transition-state theory on r²SCAN+rVV10 with PBEsol's prefactor run on Ir monomer on Mo(100) (remark: this method missed its lab check on barriers; the slab's magnetism may be an artefact; the prefactor is assumed, and may be tenfold off) finished: rate per path of exchange with a surface atom (25 °C) = 5.3e-07 s⁻¹, rate per path of exchange with a surface atom (100 °C) = 0.0029 s⁻¹, rate per path of exchange with a surface atom (250 °C) = 51 s⁻¹, rate per path of exchange with a surface atom (400 °C) = 12000 s⁻¹
DFT (r2SCAN) run on the asymmetric 47° grain boundary (1 -1 0)/(-1 -5 2) in θ-CuAl2 finished: excess volume per area = -0.02 Å
RPBE on r²SCAN geometries run on hexagonal TiB2 in P6/mmm, No. 191, Nb dissolved, rich limits from the elemental reference phases or the onset of spontaneous vacancy formation, neglecting secondary compound phases (remark: the same calculation in r2SCAN missed its lab check; may not be converged with the cell's size; this route is in doubt) finished: equilibrium activation energy of diffusion by Ti vacancies, from its most stable site (Ti-rich) = 11.73 eV, equilibrium activation energy of diffusion by Ti vacancies, from its most stable site (B-rich) = 8.62 eV
rev-vdW-DF2 run on Si2Cl6 adsorbed on the Si-terminated Mo3Si(110) surface pre-covered by 5.2 I nm⁻², in-plane cell area 1.35 nm² (remark: this method missed its lab check on clean surfaces; it binds differently on the clean surface) finished: change in adsorption energy from the clean surface (positive if weaker) = 0.05 eV
hybrid DFT (HSE06) run on c-Si, Ge_Si-Cu_i complex, charge 0, spin 1/2, about C2v symmetry, nucleus: Si with 4 Si at 2.36 Å, 4.71 Å from the atom with the most spin, mean of 2 alike (remark: probably depends on the cell's size) finished: net spin on the atom (in its Voronoi cell) = 0.004 electrons, net s spin on the atom (in its PAW sphere) = 0.003 electrons
PW6B95-D3(BJ)//ωB97X-D3(BJ) run on gas-phase oxidative addition Ru(Me-amd)2(CO) + HI → RuH(Me-amd)2I(CO), Me-amd: N,N'-dimethylacetamidinate (remark: the same calculation in ωB97M-V missed its lab check on transition metals' reaction enthalpies; the path may end in a higher isomer of the product) finished: reaction enthalpy at 298 K = -82.4 kJ/mol
optB88-vdW//rev-vdW-DF2 run on the reaction Ru(CO)5* → Ru(CO)4* + CO* on Ru(0001) precovered with 7.5 NH per nm², 1.59 nm² cell (remark: the same calculation in rev-vdW-DF2 missed its lab check on clean surfaces' barriers; the layer has a lower arrangement that the search missed) finished: energy of the transition state less that on the clean surface, both relative to the gas = 0.18 eV
DFT (r2SCAN) run on amorphous indium gallium zinc oxide with an atomic ratio of In:Ga:Zn = 3:1:2, O atom (bonded to 3 In and 1 Zn; 3.83 Å from the defect) at an O vacancy holding one H (charge -1; as H on metal; the missing O was bonded to 1 In and 2 Zn; nearest metals Zn at 1.8 Å, Zn at 2.0 Å, In at 2.1 Å, In at 3.3 Å and Ga at 3.4 Å) (remark: not checked against measurements; a learned potential made the glass; it may ionize in a larger cell; metals trap two of the electrons, and in HSE06 such forms are almost never as stable as charge +1; without the cell's charged background, about 0.2 eV higher per unit of positive charge; with the core hole its sign may differ) finished: initial-state O 1s binding-energy shift (relative to its element's mean in the defect-free film) = -0.41 eV, initial-state O 1s binding-energy shift (relative to the same atom without the defect) = -0.02 eV
PBEsol on HSE06 geometries run on α-Al2O3 in R-3c, No. 167, C_O-Ga_Al complex, charge -1, spin 1/2, about C1 symmetry, nucleus: Al with 5 O at 1.87 to 2.08 Å and 1 C at 1.97 Å, 1.97 Å from the atom with the most spin finished: quadrupole coupling eQVzz/h of ²⁷Al = -9.93 MHz, net spin on the atom (in its Voronoi cell) = 0.039 electrons
hybrid DFT (HSE06) run on HfSiO4 in I41/amd, Mn on Hf's site, charge +1, spin 2, about Cs symmetry, nucleus: O with 1 Si at 1.66 Å and 1 Hf at 2.16 Å, 2.92 Å from the atom with the most spin (remark: the ground state is unsure) finished: net p spin on the atom (in its PAW sphere) = 0.604 electrons
DFT (PBEsol) run on adsorbed Ru monomer on Cu(111) with a quarter monolayer of Ru alloyed into the top layer (remark: the adatom is metastable, as it's lower once it enters or rearranges the surface; functionals disagree on its spin; the added element's arrangement is assumed) finished: energy change on exchange with a surface atom = -1.530 eV
r²SCAN+rVV10 run on t-Hf0.5Zr0.5O2 (001) slab in vacuum (P42/nmc, 6 cation layers), 2 H2O adsorbed on each side of the slab per 26 Å² cell, Hf and Zr on alternating planes, indexed to a 3.6 × 3.6 × 5.2 Å bulk cell (remark: not checked against measurements; the bare film is only metastable; it may have no barrier to the lower form; sensitive to the arrangement of H; only metastable) finished: change in ionisation energy from the bare film (from the bulk band edge, mean of both faces) = -1.62 eV